Simulation summary

| Compound | Case | experiment | Theory | Remark | Result |
|---|---|---|---|---|---|
| Sr4Ti3O10 member of the Ruddlesden-Popper homologous series | (001)-oriented film under +0.5% biaxial strain, space group I4/mmm, axes of the ideal Ruddlesden-Popper cell with a ≤ b, single domain, 0 K, constant strain | - | r2SCAN+rVV10 with PBEsol's Born charges and ε∞ | this method missed its lab check; functionals disagree on whether it's polar | out-of-plane εr between E = −1 and +1 MV/cm 35.8; change in out-of-plane polarization from 0 to 1 MV/cm 3.08 μC/cm2; stored energy density U (E = 1 MV/cm, out of plane) 1.54 J/cm³ |
| wurtzite GaN with Y on 33.3% of the cation sites | (0001) film at -2% biaxial strain, one quasi-random Ga32Y16N48 cell | - | DFT-LDA | the same calculation in r2SCAN+rVV10 missed its lab check | εxx^∞ (x ⊥ c) 6.44; ε∞,∥ 6.53 |
| fluorinated (-111) facet of m-HfO2 carrying 18.3 F per square nanometre | reaction Hf* + 4 F* + 4 HCl(g) → Hf vacancy + HfCl4(g) + 4 HF(g) at a top Hf atom (originally bonded to already come out onto the surface, 6.3 Å from its site, and has 6 F), with surface reconstruction, 1.31 nm² surface cell | - | RPBE//r2SCAN+rVV10 | r2SCAN+rVV10 missed its lab check on which materials etch; the surface has many rebuilt forms, and lower ones may exist; the surface is metastable, as it has a lower form | overall reaction energy, normalised to the number of atoms removed 1.94 eV |
| Ru(0001), with a quarter layer of O in hcp hollows (2×2) | Si atom (bonded to 2 N and 2 C) of intact adsorbed SiMe2(NMe2)2, coverage 0.99 per nm² | - | RPBE ΔSCF on r2SCAN+rVV10 geometries | its lab check passed, but had no case like this; the hole is probably overscreened in this small cell | binding energy of the Si 2p3/2 photoemission line (zero at the Fermi level, calibrated using one measured line) 101.08 eV |
| oxygen vacancy (V_O) close to the interface between amorphous HfO2 and amorphous InGa3Zn2O8 | a-HfO2 side of interface 1, d = 5.8 Å | - | r²SCAN | one site in one model; shallow levels aren't counted; a lower structure may be missing | thermodynamically stable charge state for all Fermi levels in the gap of amorphous InGa3Zn2O8 2 e |
| hydroxylated α-Al2O3(0001), with 15.3 bridging OH per nm² | band of the O-H stretch of hydrogen-bonded OH bonded to two Al (mixed with the O-H stretch of weakly hydrogen-bonded OH bonded to two Al; the highest in wavenumber of 3 such; one mode per cell) at the reacting site after the step O-H* + SiMe3Cl → O-SiMe3* + HCl, 1.4 nm² cell | - | r2SCAN+rVV10 | not checked against measurements; the product may have lower forms | out-of-plane IR intensity per cell 50 km/mol |
| amorphous InGaZnO4 with a low mass density of 5.24 g cm⁻³ | O atom (of a hydroxyl; neighbours Ga at 1.89 Å (which has 4 O), Zn at 2.02 Å (4 O); H at 0.973 Å; 0.97 Å from the defect) at interstitial H (charge +1; as a hydroxyl; nearest metals Ga at 2.4 Å, Zn at 2.5 Å, Ga at 2.7 Å, Ga at 3.4 Å and Zn at 3.5 Å), spectral broadening 1 eV, measured ZnO peak used as the energy calibration standard | - | r2SCAN with a full core hole | such values missed their lab check; a learned potential made the glass | O K-edge onset energy (σ = 0.25 Mb) 533.55 eV; E_centroid (O K-edge XAS, 528–548 eV) 539.23 eV; O K-edge XAS peak position (1st of 3 peaks) 536.3 eV; O K-edge absorption peak energy (2nd of 3 peaks) 538.3 eV; hν at O K-edge XAS peak 3 of 3 545.7 eV |
| gas-phase reaction [AlMe2(vinyl)]2 → 2 AlMe2(vinyl) | - | - | ωB97M(2)//PBE0-D3(BJ) | not checked against measurements | ΔH_diss(298 K) 110.3 kJ mol⁻¹ |
| aqueous [SbCl2(OH)4]⁻ | octahedral, singlet | - | B3LYP-D4/C-PCM with no outer waters | - | O-H bond distance (most positive H) 0.971 angstrom; E_ZPE 144.3 kJ mol⁻¹; Sb coordination number 6 |
| reaction in which HF cleaves the Zr–N bond of Zr(OH)3-NHZr(OH)3, a model fragment of an oxidised zirconium nitride surface, in an aqueous medium | 1 M etchant, 3 more waters treated explicitly, bond from the metal to the incoming group forms first | - | ωB97M-V/C-PCM//B3LYP-D4 | this method missed its lab check; rough, as its top isn't a saddle; the metal has fewer neighbors than in many solids, so may react far more easily than its film; the metal may hold too few waters; ωB97M-V's barriers on metals are below measured ones; forms with a further bridge, which can be much lower, were left out | ΔG‡ at 25 °C (maximum rise in G from the reactants or any prior minimum) 59.1 kJ mol⁻¹; log10 of the Eyring rate constant per bond (s⁻¹) at 25 °C and 1 M etchant 2.4 |
| gas-phase EI fragmentation pathway BH(AsH3) + e⁻ → B(AsH3) + H⁺ + 2e⁻ | - | - | PBE0-D3(BJ)//ωB97X-D3(BJ) | not checked against measurements; a ground state's spin is unsure; a species has a lower, rearranged form; the neutral has a lower form | 0 K thermochemical threshold energy 17.35 eV |
| initially bare GaN(10-10), after adsorbing 2.0 F per nm² | 0.99 nm² cell | - | RPBE//r2SCAN+rVV10 | - | shift of the vacuum level from the unmodified surface, relative to the potential deep in the slab 1.28 eV |
| two-atom system of uncharged Ni and Ag in free space | lowest-energy electronic solution found, interaction potential in units of the bare nucleus–nucleus Coulomb energy | - | scalar-relativistic r2SCAN | not checked against measurements | screening function Φ(R = 1.3 Å) 0.00234; screening function Φ(R = 1.4 Å) 0.00155; screening function Φ(R = 1.5 Å) 0.00100; screening function Φ(R = 1.6 Å) 0.000612; screening function Φ(R = 1.8 Å) 0.000148; screening function Φ(R = 2 Å) -7.87e-05 |
| glassy Ga2O3 | Ga atom (bonded to 4 O; to 5 O without the defect; 3.24 Å from the defect) at interstitial H (charge -1; as a hydroxyl; nearest metals Ga at 2.4 Å, Ga at 2.4 Å, Ga at 2.5 Å, Ga at 2.8 Å and Ga at 3.2 Å) | - | LAK on r2SCAN geometries | such values missed their lab check; a learned potential made the glass; metals trap two of the electrons, and in HSE06 such forms are almost never as stable as charge +1; includes a lasting rearrangement of the glass; the sign means little, as η is near 1 | C_Q (e²qQ/h) of ⁷¹Ga 19.2 MHz |
| water-induced Ge–Si bond scission in aqueous Ge(SiH3)(OH)2-SiH3 (a molecular model of SiGe) | in neat water with 3 additional explicit waters, associative route | - | ωB97M-V/SMD//B3LYP-D4 | this method missed its lab check; ωB97M-V's barriers for Ge and SiGe are far above those from measured etch rates | ΔG‡ at 25 °C (maximum rise in G from the reactants or any prior minimum) 159.4 kJ mol⁻¹; log10 of the pseudo-first-order Eyring rate constant per bond in s⁻¹ at 25 °C in pure water -15.1 |
| bare (111) face of copper | reaction Ru(tmm)(CO)3 → Ru(tmm)(CO)2* + CO* (Ru(tmm)(CO)3 = tricarbonyl(trimethylenemethane)ruthenium) at a full inhibitor layer of aniline (bound by aniline → C6H6N* + ½ H2; 5.4 per nm²), less one molecule per cell,, 1.48 nm² slab cell, gas phase at 10 Pa | - | transition-state theory on r2SCAN+rVV10 | not checked against measurements; a surface atom is drawn up, over an unknown barrier; from a constrained structure, not a true saddle; with estimated vibrations | log10 of the prefactor of the reaction from the adsorbed state in s⁻¹ at 250 °C 13.0; log10 of the first-order rate constant for reaction of the adsorbed species, in s⁻¹, at 250 °C -18.9 |
| amorphous In-Zn oxide (In:Zn = 5:1) | In atom (bonded to 5 O; 2.72 Å from the defect) at interstitial H (charge -1; as a hydroxyl; nearest metals In at 2.4 Å, In at 2.7 Å, In at 2.7 Å, In at 2.7 Å and In at 2.8 Å) | - | LAK on r2SCAN geometries | such values missed their lab check, which had only other elements; a learned potential made the glass; it may ionize in a larger cell; metals trap two of the electrons, and in HSE06 such forms are almost never as stable as charge +1 | C_Q(¹¹⁵In) 166 MHz |
| wurtzite AlN alloyed with Nd at 8.33% of the cation sites | cell and ions relaxed to zero stress, single Al44Nd4N48 SQS cell | - | HSE | - | low-frequency dielectric constant for E ⊥ c, clamped cell 8.80; static k value along c at fixed strain 10.57 |
| bilayer of α-In2Se3-type In2S3 (fourfold side down) in AbBcA CaAbC stacking | stacking notation starts at the bottom, capitals mark anions | - | optB86b-vdW | not checked against measurements; rough, as the gap is nearly or fully closed; a layer's own planes slip at some shifts, so it may keep its form only by symmetry; sensitive to the choice of valence shells | energy relative to AbBcA BcCaB stacking 4.48 meV per unit cell; perpendicular distance between facing atomic planes of neighbouring layers 2.982 angstrom |
| single Ca adatom on a free-standing pristine 1T-PtSe2 monolayer | - | - | RPBE on r2SCAN+rVV10 geometries | the same calculation in r2SCAN+rVV10 missed its lab check; may not be converged | energy of the transition state for crossing the sheet, with the free atom as zero -0.02 eV |
| sphalerite zinc selenide | point defect P_Zn | ZnSe (F-43m): defect level above the valence band = 500 meV (for P, acceptor, deeper of two listed levels) | G₀W₀@r2SCAN + r2SCAN relaxation energies | the host's gap may be too narrow; not converged with the cell's size; not checked against measurements | (+2/+1) double donor level above the valence band 0.54 eV; (+1/0) donor level above the valence band 1.76 eV; (0/−1) acceptor level above the valence band 2.19 eV |
| Al(110) + 13.3 F/nm² (adsorbed on the bare surface) | periodic surface cell, 0.90 nm² in area | - | r2SCAN+rVV10 | a rebuilt layer, which a real surface needn't reach | mean Bader charge before the modification, lifted surface Al bonded to 5 F of the added atoms -0.07 e; mean Bader charge on the modified surface, lifted Al bonded to 5 added F 2.64 e |
| SiCl2(CH3)2* → SiCl(CH3)2* + Cl* on Ir(111) | - | - | RPBE//rev-vdW-DF2 | the reactant is unbound in this method, so this means little | activation energy (Ea) relative to the adsorbed reactant state 0.91 eV |
| aqueous [Cu(CH2N5)(OH)]⁻ | linear, singlet, ligand bound by 1 ring N; ligand, in any protonation state: 5-aminotetrazolate | - | ωB97M-V/SMD//B3LYP-D4 with no outer waters | - | Wiberg bond order between copper and the coordinated ring nitrogen 0.30; Cu–OH Wiberg bond index 0.29 |
| monoclinic hafnium oxide | point defect Ir_i, μ_tot(q = +3) = 0 μB, μ_tot(q = +2) = 1 μB | - | HISS | a lower electronic state was found; an unsure charge correction; such values missed their lab check | reorganization energy in charge state +3, from the optimized geometry of charge state +2 2.08 eV; electron–phonon coupling strength (Huang–Rhys factor) in charge state +3, from the geometry of charge state +2 49; effective phonon energy ħΩ in charge state +3, along the +3/+2 configuration coordinate 39 meV; reorganization energy in charge state +2, from the optimized geometry of charge state +3 2.79 eV; electron–phonon coupling strength (Huang–Rhys factor) in charge state +2, from the geometry of charge state +3 69; effective phonon energy ħΩ in charge state +2, along the +3/+2 configuration coordinate 38 meV |
| (Y, F)-codoped HfO2 in the antipolar Pbca structure (3.12% cation and 1.56% anion substitution, respectively) | cell and ions relaxed to zero stress, single Hf31YO63F SQS cell | - | r2SCAN+rVV10 | - | mean atomic charge of Y from Bader analysis 2.26 e; mean atomic charge of Hf from Bader analysis 2.73 e; mean atomic charge of O from Bader analysis -1.37 e; mean atomic charge of F from Bader analysis -0.82 e |
| borosilicate glass with four B to 15 Si (modelled as Si30B8O72) | reaction B-O + H2O → B-OH + H-O of one molecule with one B-O bond, at one 1.37 Å bond picked as typical, with the attacked B bonded to 3 O, and the leaving O to 1 B and 1 Si at an angle of 130° to the bond | - | transition-state theory on r2SCAN+rVV10 | not checked against measurements; the glass is a bond-switching model; other bonds change too; may be several orders of magnitude too high; no tunnelling or back reaction | log₁₀ k (k in s⁻¹, from the reactant complex, 25 °C) -8.1; decadic logarithm of the rate in s⁻¹, normalised per bond, with the dissolved molecules in equilibrium with 1 bar of gas at 25 °C -8.6 |
| the second transition state in the aqueous cleavage of the Si-Ge bond of Si(GeH3)(OH)2-GeH3 (a cluster model of SiGe) by HF2⁻ | 3 further explicit waters, etchant at 1 mol/L, associative path; at this point: Si-Ge breaks | - | B3LYP-D4/C-PCM | - | r(Si–Ge_leaving) 3.036 angstrom; modulus of the imaginary frequency ωi 91 cm^-1 |
| t-HfO2 (space group P42/nmc) with 50% Zr placed in adjacent cation planes in turn, the planes perpendicular to b of the polar phase | supercell of Hf16Zr16O64, σij = 0 for all components | - | r2SCAN+rVV10 | - | volume per cation site 33.26 Å3 |
| Ir on W's site in amorphous W4N | mean over sites | - | r²SCAN | not checked against measurements; a learned potential made the glass | substitutional formation energy referenced to bulk Ir and bulk W -0.43 eV |
| aqueous TaO(OH)2-OTaO(OH)2 + H2O2 reaction (Ta–O cleaved, etchant O–O bond preserved, Ta2O5 cluster model) | 1 M etchant, 3 more waters treated explicitly, bond from the metal to the incoming group forms first | - | ωB97M-V/C-PCM//B3LYP-D4 | this method missed its lab check; the metal has fewer neighbors than in many solids, so may react far more easily than its film; the metal may hold too few waters; ωB97M-V's barriers on metals are below measured ones; forms with a further bridge, which can be much lower, were left out | ΔG‡ at 25 °C (maximum rise in G from the reactants or any prior minimum) 68.2 kJ mol⁻¹; log10 of the Eyring rate constant per bond (s⁻¹) at 25 °C and 1 M etchant 0.8 |
| GaAs (F-43m) with Cd on 3.7% of the Ga sites (8.1×10²⁰ cm⁻³) | periodic array of neutral dopants, at the undoped r2SCAN lattice, no spin-orbit coupling | - | LAK on r2SCAN geometries | not checked against measurements | valence band maximum minus Fermi energy for the pristine crystal with an equal number of holes in the rigid-band picture 0.247 eV; rigid-band density of states at the Fermi level of the undoped host at the same hole concentration 5.2e+21 per eV per cm³ |